Simulation summary

At the r²SCAN+rVV10 level, a (001)-oriented surface of åkermanite (Ca₂MgSi₂O₇) shows an electron affinity (semilocal DFT) of -1.05 eV and a semilocal ionization energy of 4.13 eV.
At the r²SCAN+rVV10 level, the Tl₂Pt₂O₇ pyrochlore (110) surface shows an electron affinity (semilocal DFT) of 5.06 eV and a semilocal ionization energy of 6.15 eV.
At the r²SCAN+rVV10 level, the AgCu₂PS₄ (010) surface [Pmn2₁, No. 31] shows an electron affinity (semilocal DFT) of 3.59 eV and a semilocal ionization energy of 5.31 eV.
At the r²SCAN+rVV10 level, the CaGeF₆ (100) surface [Fm-3m, No. 225] shows an electron affinity (semilocal DFT) of 2.82 eV and a semilocal ionization energy of 10.15 eV.
At the r²SCAN+rVV10 level, the ordered In₀.₅Al₀.₅Sb (100) surface [P-4m2, No. 115] shows an electron affinity (semilocal DFT) of 3.78 eV and a semilocal ionization energy of 4.83 eV.
According to r²SCAN+rVV10, the LuAlO₃ perovskite (100) surface (remark: about 0.6 eV less on a face of like energy) has an electron affinity (semilocal DFT) of 0.41 eV and a semilocal ionization energy of 7.16 eV.
According to r²SCAN, the (11-20) surface of Sr6CdSn(BO3)6 [R-3] (remark: about 2.3 eV more on a face of like energy) has an electron affinity (semilocal DFT) of 0.02 eV and a semilocal ionization energy of 4.46 eV.
At the r²SCAN+rVV10 level, a (100)-oriented surface of diaspore (AlO(OH)) shows an electron affinity (semilocal DFT) of 0.35 eV and a semilocal ionization energy of 6.98 eV.
At the r²SCAN+rVV10 level, the NaTbZnSe₃ (010) surface [Cmcm, No. 63] (remark: 4f levels left out) shows an electron affinity (semilocal DFT) of 2.25 eV and a semilocal ionization energy of 4.67 eV.
According to r²SCAN, the (100) surface of orthorhombic LaScO3 [Pnma] has an electron affinity (semilocal DFT) of 1.68 eV and a semilocal ionization energy of 6.20 eV.
At the r²SCAN+rVV10 level, the Ba₂CdAs₂ (130) surface [Cmc2₁, No. 36] shows an electron affinity (semilocal DFT) of 2.07 eV and a semilocal ionization energy of 2.95 eV.
At the r²SCAN+rVV10 level, the PtAsS (100) surface [Pbcn, No. 60] shows an electron affinity (semilocal DFT) of 4.45 eV and a semilocal ionization energy of 5.81 eV.